Calculated properties

Task: estimate the HSE06 result for tetragonal GaBe2CuS4 (space group No. 82).
Answer: calculated Eg^dir 3.36 eV, calculated Eg (with SOC) 3.35 eV, volumetric mass density 3.54 g/cm^3 and energy relative to competing phases 19 meV atom⁻¹

Task: estimate the r2SCAN's bands fitted to HSE06's (with spin-orbit coupling) result for monoclinic HgPbS (space group No. 11) (temperature: 600, bands: hse06, doping: 20).
Answer: band gap (+) or band overlap (−) of the band structure used, in HSE06 with SOC 0.39 eV

Q: What does r2SCAN give for 6H-MgRbH3?
A: The net magnetic moment μ is 0.00 Bohr magnetons per atom.

Task: estimate the r2SCAN result for orthorhombic VBeYO4 (space group No. 62).
Answer: volumetric mass density 4.57 g/cm^3, energy relative to competing phases 39 meV atom⁻¹ and E_coh per atom 6.58 eV/atom

Q: What does phonons at Γ and the response to a field (r2SCAN) give for monoclinic GaBa3N3 (space group No. 14) (temperature: 900, bands: hse06, carriers: electrons, doping: 19)?
A: The relative permittivity εr (static, AMSET input) is 24.4 and the effective polar-optical-phonon (POP) energy is 44 meV.

Q: What does r2SCAN give for A-site-ordered spinel Cr4InCuS8?
A: The volumetric mass density is 4.17 g/cm^3, the energy relative to competing phases is -42 meV atom⁻¹ and the E_coh per atom is 4.10 eV/atom.

Task: estimate the r2SCAN+rVV10 result for In4Se3 (space group Pnnm).
Answer: mean atomic volume 27.7 Å^3/atom

Q: What does r2SCAN give for monoclinic NbScN2 (space group No. 11)?
A: The net magnetic moment μ is 0.00 Bohr magnetons per atom.

Q: What does r2SCAN give for triclinic W3Nb2HfMgLi2O18 (space group No. 1) (remark: without LO-TO splitting)?
A: The highest-frequency Γ mode without LO–TO splitting is 965 1/cm.

Task: estimate the r2SCAN result for the tetragonal TiGaAcSrO6 (112) surface (space group No. 131).
Answer: γ_surf 1.59 J/m2

Task: estimate the r2SCAN's bands fitted to HSE06's (with spin-orbit coupling) result for CuAu3Ga2Al2Te8 (space group P-4).
Answer: HSE06 band gap of the underlying bands, including spin–orbit coupling 0.78 eV

Q: What does r2SCAN give for orthorhombic ZnPtSc (space group No. 63)?
A: The volumetric mass density is 9.88 g/cm^3, the energy relative to competing phases is -71 meV atom⁻¹, the E_coh per atom is 4.74 eV/atom and the DOS at the Fermi level is 0.44 per eV per atom.

Task: estimate the r2SCAN result for BaNb3VO6 (space group Pmmm).
Answer: net magnetic moment μ 0.00 Bohr magnetons per atom

Q: What does r2SCAN+U give for Na2PbNiO4 (space group P2/c)?
A: The net magnetic moment μ is 0.00 Bohr magnetons per atom.

Q: What does linear response in r2SCAN give for Mg3B2O2 (space group R-3m)?
A: The dimensionless e-ph coupling constant is 0.63.

Task: estimate the r2SCAN result for monoclinic BeLi2SiO4 (space group No. 14).
Answer: lattice thermal conductivity along the a axis at 300 K from the Boltzmann transport equation with r2SCAN 13.56 W m⁻¹ K⁻¹, b-axis lattice thermal conductivity at 300 K from the Boltzmann transport equation with r2SCAN 13.00 W m⁻¹ K⁻¹, lattice thermal conductivity along [001] at 300 K obtained by solving the BTE with r2SCAN force constants 12.52 W m⁻¹ K⁻¹, phonon MFP at 50% of cumulative κL at 300 K from the Boltzmann transport equation with r2SCAN 59.1 nm, average lattice thermal conductivity κL at 300 K without isotope scattering (Boltzmann transport equation, r2SCAN) 13.19 W m⁻¹ K⁻¹ and 4-phonon to total scattering rate ratio for heat-carrying modes (phonon BTE, r2SCAN, 300 K) 10.6 %